DFT results

| Compound | Symmetry | Functional | Remark | Formation energy [eV/atom] |
|---|---|---|---|---|
| GaSc2Mg | No. 123 | PBEsol | - | -0.35 |
| Li2LaBiSe4 | P2/m | PET-MAD-S 1.6+D3(BJ) (machine-learned potential) | - | -1.42 |
| TiNiAl2 | Cmcm | N12 | - | -0.54 |
| GeNb2SiSb2 | No. 115 | optB86b-vdW | - | -0.40 |
| CoKTe2 | No. 160 | RPA@r2SCAN | - | -0.50 |
| SrCaPtCu | F-43m | LAK | - | -0.51 |
| SiGe4C | No. 8 | SevenNet-l3i5 (machine-learned potential) | doubtful: it relaxed to a cell whose proportions differ from the given one's by over 8% | 0.32 |
| Al3In2As3P2 | No. 44 | SevenNet-0 (machine-learned potential) | - | -0.41 |